Crystal  Symmetry  Case  Functional  Remark  Result
the reaction Mo((CH3)3CNH)((CH3)3CN)(NH2)* → Mo((CH3)3CNH)((CH3)3CN)(NH)* + H* on Mo/N-terminated β-Mo2N(001)  -  -  harmonic transition-state theory on r2SCAN+rVV10//rev-vdW-DF2  the same calculation in rev-vdW-DF2 missed its lab check on barriers; the program warned about an electronic state  log10 of the rate constant of the forward reaction in s⁻¹ at 200 °C 2.4; log10 of the rate constant of the forward reaction in s⁻¹ at 300 °C 4.5; log10 of the rate constant of the forward reaction in s⁻¹ at 400 °C 5.9
CoSi2  Fm-3m  random distribution of Ge on the Si sublattice, 5.8 per 100 lattice sites, or 9% of the Si sites, atoms at rest, averaged over directions  r2SCAN + Kubo-Greenwood on PBEsol geometries  not checked against measurements; the extrapolation to zero broadening is over 20% unsure; may be somewhat high, as the method gives the perfect crystal a resistivity too  electrical resistivity in the T → 0 limit 1.4 μΩ-cm; ρ_res/c (c = defect concentration) 0.24 μΩ cm per % of sites
reaction Ta(N(CH3)2)3(NH2)* → Ta(HN(CH3)2)(N(CH3)2)2(NH)* on N-terminated ε-TaN(10-11)  -  -  RPBE//rev-vdW-DF2  this method puts whole depositions too far uphill  energy change of the surface reaction, each species adsorbed on its own -0.40 eV
4H-SiC  P6_3mc  vacancy-N pair (V_{Si}–N_{C}), in its lowest form at each charge  HSE06  not checked against measurements  lowest principal value of the force dipole tensor at defect charge q = 0 (positive when it dilates the crystal) -3.3 eV; intermediate eigenvalue of the elastic dipole tensor in charge state 0 (positive for lattice expansion) -0.7 eV; maximum eigenvalue of the elastic dipole tensor P_ij for q = 0 (positive = expansive) 7.0 eV
aqueous [Fe(C2H3N3)2(H2O)4]³⁺  -  octahedral, sextet, ligand bound by 2 ring N, protonated at ring N ×2; ligand, in any protonation state: 1,2,4-triazole  ωB97M-V/SMD//B3LYP-D4 with 12 explicit outer waters  -  total IAO charge of the explicit outer hydration shell 0.71 e
Zn-doped wurtzite GaN with 18.8% cation substitution and compensating N vacancies on 6.25% of N sites  -  stress-free, one quasi-random Ga39Zn9N45 cell  HSE06  not checked against measurements  lattice parameter a 3.222 Å; lattice constant c 5.225 Å
diamond cubic Si  Fd-3m  interstitial Mo atom, charge +1, spin 1/2, about C3v symmetry, nucleus: Si with 4 Si at 2.36 to 2.37 Å, 5.93 Å from the atom with the most spin, mean of 3 alike  PBEsol on HSE06 geometries  sensitive to the k-mesh; the isotropic part lacks core polarization  isotropic HFCC of ²⁹Si -4.57 MHz; silicon-29 dipolar hyperfine coupling constant (A∥ − A_iso)/2 -1.24 MHz
CO2(a) → CO(a) + O(a) on the Ru(0001) facet  -  -  optB88-vdW//rev-vdW-DF2  not checked against measurements  energy change of the surface reaction, each species adsorbed on its own -1.46 eV
H3O⁺-assisted hydrolysis of the Zr–N bond of Zr(OH)3-NHZr(OH)3 (a model cluster for the oxidized zirconium nitride surface) in water  -  3 further explicit waters, etchant at 1 mol/L, hydrolysis  LC-ωPBE-D3(BJ)/SMD//B3LYP-D4  this method missed its lab check; includes the metal's uptake of water; the metal may hold too few waters; forms with a further bridge, which can be much lower, were left out  complexation free energy at 25 °C (reactant complex minus separated reactants) -160.7 kJ mol⁻¹; ΔG of the product complex vs. separated reactants (25 °C) -184.7 kJ mol⁻¹
process TiS(g) + e⁻ → Ti⁺(g) + S(g) + 2e⁻  -  -  CCSD(T)//ωB97X-D3(BJ)  not checked against measurements; a large triples correction  0 K thermochemical threshold energy 11.64 eV
the gas-phase reaction GeF3 → GeF2 + F  -  -  CCSD(T)//PBE0-D3(BJ)  -  bond dissociation enthalpy (BDE) at 298 K 268.6 kJ mol⁻¹
N_O in low-density a-InGaZnO4 (5.53 g/cm³)  -  at an O site originally bonded to In at 2.13 Å, In at 2.16 Å, In at 2.22 Å, In at 2.34 Å  DD-PBE0  a learned potential made the glass; not checked against measurements, and a related check on crystals missed; a single hole may be bound too weakly; one site in one model  effective Hubbard correlation energy U of the defect 0.01 eV